Task: estimate the DFT (LDA) result for wurtzite GaN with Li on 16.7% of the cation sites and Ta on 16.7% of the cation sites (stress-free, one quasi-random Ga32Li8Ta8N48 cell) (remark: the same calculation in r2SCAN+rVV10 missed its lab check; the gap is narrow, which makes responses unsure).
Answer: electronic dielectric constant in the basal plane 7.04 and optical dielectric constant along the c-axis 7.57